DFT results

P2 Se6 Zn2 (C2/m) / r²SCAN+rVV10 / stiffness coefficient c46 -3.2 GPa
Au5 Mg1 Zn4 (P4/mmm) / DFT (r2SCAN) / stiffness coefficient c11 136 GPa / stiffness coefficient c12 119 GPa / stiffness coefficient c13 118 GPa / stiffness coefficient c33 135 GPa / stiffness coefficient c44 54.4 GPa / stiffness coefficient c66 55.0 GPa
Mg1 N2 Ti1 (Pnma) / DFT (r2SCAN) / stiffness coefficient c11 243 GPa / stiffness coefficient c12 91.2 GPa / stiffness coefficient c13 169 GPa / stiffness coefficient c22 354 GPa / stiffness coefficient c23 102 GPa / stiffness coefficient c33 247 GPa
TiVO3 (R3c) / r²SCAN+U / stiffness coefficient c11 305 GPa / stiffness coefficient c12 138 GPa / stiffness coefficient c13 145 GPa / stiffness coefficient c33 289 GPa / stiffness coefficient c44 87.1 GPa / stiffness coefficient c14 -4.0 GPa
S3 Sb4 Se3 (Pmc21) / r²SCAN+rVV10 / stiffness coefficient c11 91.6 GPa / stiffness coefficient c12 28.2 GPa / stiffness coefficient c13 18.3 GPa / stiffness coefficient c22 47.9 GPa / stiffness coefficient c23 15.0 GPa / stiffness coefficient c33 35.7 GPa
C17H16OS (P-1) / r²SCAN+rVV10 / stiffness coefficient c45 -0.9 GPa / stiffness coefficient c46 -1.0 GPa / stiffness coefficient c56 2.5 GPa
Bi2 O2 S3 Sr2 (C2/m) / DFT (r2SCAN) / stiffness coefficient c11 77.6 GPa / stiffness coefficient c12 35.5 GPa / stiffness coefficient c13 31.3 GPa / stiffness coefficient c22 112 GPa / stiffness coefficient c23 25.7 GPa / stiffness coefficient c33 83.7 GPa
Sr3Ru2O9 (P-1) / DFT (r2SCAN) / stiffness coefficient c11 136 GPa / stiffness coefficient c12 37.6 GPa / stiffness coefficient c13 56.4 GPa / stiffness coefficient c22 48.2 GPa / stiffness coefficient c23 37.0 GPa / stiffness coefficient c33 133 GPa